Computed values

Task: estimate the PET-OMAD-S (machine-learned potential) result for a neutral Ag vacancy (site 2 of 3) in Ag5F6 (C2/m) (33-atom cell, Ag-rich).
Answer: defect formation energy 0.2 eV

Task: estimate the DFT (PBEsol) result for Mo4Mn5CrFe2 (C2/m) (remark: doubtful: the cell and its end members may not have kept one structure).
Answer: energy of mixing from Mo2Cr3Fe and Mo2Mn3Fe in the R-3m structure -6.643 meV/atom

Q: What does SG4 give for the (100) facet of Ba2HgSbBi (Cmc2_1) (7.4 Å film)?
A: The ionization potential is 3.5 eV.

Task: estimate the rVV10 result for vanadium on the arsenic site (3-fold site) in arsenic selenide (As2Se3) (C2/m) (1 in 12).
Answer: substitution energy -0.5 eV